At the PBEsol+SOC level, UCo2Ge2 (space group I4/mmm) (+0.8% biaxial strain in the (001) plane) (remark: doubtful: the cells may be in different spin or electronic states, so their differences needn't come from the stated change) shows a total magnetic moment per atom of 0.23 μB/atom.

According to HSE, RbFeI3 (space group P63/mmc, no. 194) (+−+− spin arrangement) has a total magnetic moment per atom of 0.00 μB/atom.

At the r2SCAN+rVV10 level, NiRe2O8 (space group P-3, no. 147) (up-up-down spin configuration) shows a total magnetic moment per atom of 0.06 μB/atom.

At the GGA-PBEsol level, CrPd2 (space group P21/m, no. 11) (ε_biax = -2.4% in the (001) plane) shows a total magnetic moment per atom of 0.00 μB/atom.

At the r²SCAN level, Zr4CoSe8 (space group C2/m, no. 12) shows a total magnetic moment per atom of 0.14 μB/atom.

According to vdW-DF-cx, Mn2Co3NiAu2N (space group Fmm2) has a total magnetic moment per atom of 1.15 μB/atom.

At the r²SCAN level, Cu2CoI4 (space group Fmm2, no. 42) shows a total magnetic moment per atom of 0.00 μB/atom.

At the HSE level, CuWO3F2 (space group P21/m) (at 4 GPa) shows a total magnetic moment per atom of 0.14 μB/atom.

At the HSE level, corundum-type V2O3 (space group R-3c, no. 167) (+3% strain along [11-20], no Poisson relaxation) shows a total magnetic moment per atom of 0.80 μB/atom.

According to GGA-PBEsol, PdFe4Co4Ni (space group P4mm, no. 99) has a total magnetic moment per atom of 1.87 μB/atom.

According to GGA-PBEsol, FeBi2O6 (space group Pnnm, no. 58) (at 5 GPa) has a total magnetic moment per atom of 0.19 μB/atom.

According to MS-PBEl, MnCu4Al5 (space group P4/mmm, no. 123) (lattice parameters set to MnCu4Zn5 values) has a total magnetic moment per atom of 0.26 μB/atom.

According to r²SCAN, CrPt12 (space group Im-3, no. 204) (remark: not the ground state) has a total magnetic moment per atom of 0.17 μB/atom.

According to HSE, EuCo4P3 (space group P4/mmm) (+1% biaxial strain in the (001) plane) has a total magnetic moment per atom of 0.85 μB/atom.

According to AM05+SOC, MnHg3Se4 (space group P-43m, no. 215) (ε_biax = +1% in the (111) plane) has a total magnetic moment per atom of 0.62 μB/atom.

At the rSCAN level, VPd3 (space group Pm-3m) (-1% biaxial strain in the (001) plane) (remark: doubtful: the cells may be in different spin or electronic states, so their differences needn't come from the stated change) shows a total magnetic moment per atom of 0.35 μB/atom.

At the LAK level, NdGaO3 (space group Pnma) (+3% biaxial strain in the (001) plane) shows a total magnetic moment per atom of 0.60 μB/atom.

According to GGA-PBEsol, V3FeCo4 (space group I4/mmm, no. 139) (at 2.5 GPa) (remark: doubtful) has a total magnetic moment per atom of 0.00 μB/atom.

At the GGA-PBEsol level, IrNiAg3Pt2 (space group Cm, no. 8) shows a total magnetic moment per atom of 0.16 μB/atom.

According to GGA-PBEsol, Gd2S2Te (space group I4/mmm, no. 139) has a total magnetic moment per atom of 2.80 μB/atom.

At the HSE level, CaCrRh2 (space group P4/mmm, no. 123) (at 12 GPa) shows a total magnetic moment per atom of 0.74 μB/atom.

According to DFT-LDA, MnFeRhGe (space group F-43m, no. 216) (ε_biax = -1.6% in the (111) plane) has a total magnetic moment per atom of 1.01 μB/atom.

According to r²SCAN, MnCr2SiSe6 (space group R3) (-2% biaxial strain in the (0001) plane) has a total magnetic moment per atom of 1.10 μB/atom.

At the GGA-PBEsol level, Rb2CuNiCl6 (space group P-3m1) shows a total magnetic moment per atom of 0.20 μB/atom.

According to OFR2, IrMn7 (space group Fm-3m) (remark: doubtful) has a total magnetic moment per atom of 0.55 μB/atom.

According to HSE, perovskite ScVO3 has a total magnetic moment per atom of 0.40 μB/atom.

According to r²SCAN, Cr2HfTaC2N2 (space group C2/m, no. 12) has a total magnetic moment per atom of 0.62 μB/atom.

According to SOGGA, Mn3NbHg8 (space group P3m1, no. 156) (at 10 GPa) has a total magnetic moment per atom of 0.81 μB/atom.

At the PBEsol+SOC level, CsKMnCl4Br2 (space group I-4m2, no. 119) shows a total magnetic moment per atom of 0.33 μB/atom.

At the vdW-DF-cx level, Mo3InO9 (space group P6mm, no. 183) (under uniaxial strain of +3.6% in the [0001] direction) shows a total magnetic moment per atom of 0.04 μB/atom.

As measured, unstrained MnB (Pnma) has a saturation moment per atom of 0.96 μB (extrapolated to 0 K). According to r²SCAN, FeB-type MnB (space group Pnma, no. 62) (under uniaxial strain of +1.5% in the [010] direction) has a total magnetic moment per atom of 1.00 μB/atom.

According to r²SCAN, Ba6Re2N6O (space group R-3) (-0.8% biaxial strain in the (0001) plane) (remark: doubtful: the run may have ended in a false, metastable or unconverged electronic or spin state) has a total magnetic moment per atom of 0.00 μB/atom.